At the HSE06 on r²SCAN geometries level, an O atom (bonded to 4 In; 2.63 Å from the defect) at interstitial H (charge +1; as a hydroxyl; nearest metals In at 2.5 Å, In at 2.7 Å, In at 2.7 Å, In at 2.7 Å and Zn at 2.7 Å) in amorphous In-Ga-Zn oxide (In:Ga:Zn = 2:2:1) (remark: such values missed their lab check; a learned potential made the glass; includes a lasting rearrangement of the glass) shows a quadrupole coupling C_Q of ¹⁷O of 2.13 MHz. According to CCSD(T)//ωB97X-D3(BJ), the Ta(OH)₂ + O⁺ + 2e⁻ channel in the electron ionization of gas-phase TaO(OH)₂ (remark: not checked against measurements; a ground state's spin is unsure) has a thermochemical threshold energy at 0 K of 21.33 eV. At the r²SCAN+rVV10 level, the etch step (*Si)(*SiH)2SiH + HF(g) → (*Si)(*SiH)SiHF + *SiH2 (HF breaking the Si-Si chain bond) on (110) surface of silicon with every outermost atom terminated by a single hydrogen atom (1.25 nm² cell) (remark: its k-points omit Γ, so the gap may be too wide) shows a highest occupied level of the slab (before the step, relative to vacuum) of -5.31 eV and a lowest unoccupied level of the slab (before the step, relative to vacuum) of -3.23 eV. At the RPBE//rev-vdW-DF2 level, the reaction SiH2I2* → SiH2I* + I* on Si-terminated ZrSi2(021) (axes c < a < b) (remark: the top lies below the separated reactants or products) shows an energy of the transition state relative to the gas-phase reactant of 0.27 eV. According to RPBE on rescaled rev-vdW-DF2 geometries, outward diffusion of H at the Ni-terminated δ-Ni2Si(100) surface (axes b < a < c, 1.9 H atoms/nm², from its most stable site up to 2.15 Å deep to that on the surface) (remark: not checked against measurements) has an overall barrier (without zero-point energy) of 0.15 eV. According to PBE0-D3(BJ)/SMD//B3LYP-D4 with no outer waters, the solution-phase equilibrium C₂H₃O₂⁻ + [Ca(H₂O)₉]²⁺ ⇌ [Ca(C₂H₃O₂)(H₂O)₆]⁺ + 3 H₂O (solvent: water) (ligand, in any protonation state: acetate) (remark: the same calculation in ωB97M-V/SMD missed its lab check; the method's mean absolute error on like measurements is 8.8 log units) has a log10 of the binding constant at 25 °C of 8.8. At the LAK on r²SCAN geometries level, an O atom (bonded to 2 Ga and 1 Zn; to 3 Ga and 1 Zn without the defect; 2.90 Å from the defect) at interstitial H (charge -1; as a hydroxyl; nearest metals Zn at 2.2 Å, Ga at 2.5 Å, Ga at 2.7 Å, In at 2.8 Å and Ga at 3.0 Å) in non-crystalline In–Ga–Zn oxide with [In]:[Ga]:[Zn] = 1:3:2 (remark: such values missed their lab check; a learned potential made the glass; it may ionize in a larger cell; metals trap two of the electrons, and in HSE06 such forms are almost never as stable as charge +1; includes a lasting rearrangement of the glass; the sign means little, as η is near 1) shows a quadrupole coupling C_Q of ¹⁷O of 3.91 MHz. At the r²SCAN+rVV10 level, Al_Zr–V_O pair at the 180° (010) DW in polar o-phase ZrO₂ (Pca2_1) (with the tetragonal pattern reversed and the polar layers in register, which is locally Pbca, charge +1, defect at (0, 0, 0) and (-0.25, -0.25, 0.25) of the non-polar parent's cell, 3-fold O site, one defect per 54 Å² of wall, wall moving with oxygen crossing the cation plane) (remark: not checked against measurements; uncorrected for its images' field, which can attract the wall) shows a barrier for the wall to step through the defect (easier direction) of 0.404 eV, a barrier for the wall to step through the defect (harder direction) of 0.404 eV, a highest overall climb for the wall to pass the defect (easier direction) of 0.911 eV and a highest overall climb for the wall to pass the defect (harder direction) of 0.949 eV. According to B3LYP-D4/C-PCM, the first intermediate in the aqueous cleavage of the Si-O bond of Si(NHSiH3)2(OH)-OSiH3 (a cluster model of silicon oxynitride) by HF with H3O⁺ (3 further explicit waters, etchant at 1 mol/L, its parts already together, associative path; at this point: adduct) has a Si-O distance (bond to the leaving group) of 1.657 Å, a Si-F distance (new bond) of 1.735 Å and an angle between the new bond and the bond to the leaving group of 93 degrees. At the r²SCAN+rVV10 level, one NO molecule in hydrogenated amorphous carbon (a-C:H, 36 at.% H, C₉₆H₅₄ cell) (at one cell's bottleneck, in a ring of 17 C atoms, centred 1.46 Å from the nearest atom of the undisturbed glass, closest contact N to H 1.98 Å, at the transition state) (remark: the glass is a bond-switching model; the search can miss sites where the gas takes an electron or reacts; a lower path may be missing) shows a Bader charge of the molecule of -0.20 e, a share of the free molecule's spin that stays on it of 0.92, a bond length in the molecule of 1.181 Å, a largest displacement of an atom of the glass of 0.63 Å and a strain energy of the glass of 0.64 eV. According to ωB97M-V//ωB97X-D3(BJ), CHF₂CF₂⁻(g) → CHF₂CF(g) + F⁻(g) (parent molecule: 1,1,2,2-tetrafluoroethyl radical) (remark: not checked against measurements) has a dissociation energy at 0 K of 3.04 eV. At the vdW-DF2 level, HBr on the bare cobalt (0001) surface (coverage 1.19 per nm², reacted: split into Br (on Co) and H (on Co), 1 Br-H bond opened) (remark: the same calculation in r2SCAN+rVV10 missed its lab check; other products may be lower) shows a reactive adsorption energy from the gas (negative if exothermic) of -1.70 eV. At the HSE06-D3//r²SCAN+rVV10 level, MoO2Cl2 adsorbed on Si0.5Ge0.5(100), with OH on each dimer's Si and H on its Ge, on alternate sides of the row (coverage 0.82 per nm², reacted: split into MoOCl2 (on Ge and H) and O (on Ge and Si), 1 Mo-O bond opened) (remark: not checked against measurements; one random arrangement of the alloy; other products may be lower) shows a reactive adsorption energy from the gas (negative if exothermic) of -1.60 eV. According to r²SCAN+rVV10, Pbca Hf₀.₅Zr₀.₅O₂ with 6.25% Ge cation-site substitution and 3.12% uncompensated O-site vacancies (stress-free, one quasi-random Hf15Zr15Ge2O62 cell) (remark: not checked against measurements) has a shortest edge of the pseudocubic cell of 5.001 Å, a middle edge of the pseudocubic cell of 5.089 Å and a longest edge of the pseudocubic cell of 5.252 Å. According to PBEsol, the perovskite polymorph of BaSnO₃ ((001) film at +3% biaxial strain, space group Fmmm, pseudocubic axes a ≤ b) (remark: the same calculation in r2SCAN+rVV10 missed its lab check; its symmetry isn't settled; the gap is narrow, which makes responses unsure; r2SCAN+rVV10 missed a lab check of how strain shifts anatase's soft mode) has a soft-mode share of the ionic permittivity along a of 0.34, a soft-mode share of the ionic permittivity along b of 0.38 and a soft-mode share of the ionic permittivity along c of 0.46. At the scalar-relativistic r²SCAN level, an isolated Se⁰–Re⁰ atom pair (lowest electronic state found, spin-unrestricted) shows a net number of unpaired spins (1.4 Å apart) of 1, a net number of unpaired spins (1.5 Å apart) of 1, a net number of unpaired spins (1.6 Å apart) of 1, a net number of unpaired spins (1.8 Å apart) of 3, a net number of unpaired spins (2 Å apart) of 5 and a net number of unpaired spins (2.2 Å apart) of 5. According to r²SCAN+rVV10, a 2-atom Mo cluster on monolayer WS2 (lowest heaped or upright form) has a shortest Mo-Mo distance within the cluster of 2.03 Å, a shortest distance to a surface S atom of 2.70 Å, a net Bader charge on the cluster of 0.43 e, a net Hirshfeld spin moment on the cluster of 0.7 μB and an adhesion energy against the free cluster frozen in this shape (positive if bound) of 1.06 eV. At the LDA level, anatase TiO₂:Dy,H (1 Dy replacing Ti, 1 interstitial H, 8-formula-unit cell) (lowest arrangement found, stress-free, space group P1, the ideal anatase cell's axes a ≤ b) (remark: not checked against measurements) shows a lattice constant a of 3.724 Å, a lattice constant b of 3.741 Å, a lattice constant c of 10.055 Å, a volume per formula unit of 35.02 Å³ and a largest deviation of a cell angle from 90° of 1.2 degrees. At the HSE06 level, the H-O pair (Hᵢ–Oᵢ) in monoclinic ZrO₂ (#14) (charge 0, spin 1/2, about C1 symmetry) (remark: this charge is never the stable one) shows a net spin on all the H atoms of 0.00 electrons, a net spin on all the O atoms of 1.02 electrons and a net spin on all the Zr atoms of -0.02 electrons. According to r²SCAN ΔSCF on HSE06 geometries, an O atom (bonded to 2 Si at 1.62 to 1.68 Å with an angle of 118°; 3.7 Å from the defect's centre; 0.5 Å into the Si from the interface) at a Si dangling bond (backed by three Si, a centre of the Pb family) with added F (charge 0; 0.5 Å into the Si from the interface) in a stack of (001)Si/SiO₂ structure (model no. 3) (remark: atoms' shifts narrowly missed their lab check; one small model of the interface) has a core-level O 1s binding-energy shift (relative to the same atom without the defect) of -0.04 eV. At the r²SCAN+rVV10 level, freestanding 2H-MoS₂ (monolayer, 4% biaxial tensile strain) with one adsorbed Ti atom (remark: not checked against measurements) shows a binding energy of the free neutral atom to the sheet (positive if bound) of 3.43 eV. According to PBEsol + non-self-consistent spin-orbit coupling on rescaled r²SCAN geometries, a free-standing 0.57 nm diameter [10-10] nanowire of TaN (#187) (12 atoms per repeat, as Ta6N6, 300 K, current along the wire) (remark: not checked against measurements; gapped, so only thermal carriers conduct and the value is very unsure; run without spin, though it may be magnetic) has a ballistic conductance of 0.0795 G₀, a ballistic conductance per cross-sectional area of 0.0245 ×10¹⁵ S/m², a ratio to the bulk's ballistic conductance per area of 1.29 and a ratio to the bulk's conductivity (at the same constant relaxation time) of 0.382. According to HISS + transition-state theory with r²SCAN prefactors, an interstitial H2 molecule in amorphous In-Ga-Zn oxide (In:Ga:Zn = 2:1:1) (mean over sites beside voids) (remark: a learned potential made the glass; not checked against measurements) has a log10 of the lowest-barrier hop's rate per second (charge 0, H2 moves to another place, at 100 °C) of -1.3, a log10 of the lowest-barrier hop's rate per second (charge 0, H2 moves to another place, at 250 °C) of 2.7 and a log10 of the lowest-barrier hop's rate per second (charge 0, H2 moves to another place, at 400 °C) of 4.9. At the ωB97M-V//ωB97X-D3(BJ) level, anion dissociation (ZnBrI⁻ → ZnBr⁻ + I, gas phase) (remark: not checked against measurements) shows a dissociation energy at 0 K of 2.20 eV.